formula; theory; remark; bond dissociation energy at 0 K [eV]
the gas-phase dissociation GeF4(PMe3) → GeF4 + PMe3; B2GP-PLYP-D3(BJ)//ωB97X-D3(BJ); not checked against measurements; 0.88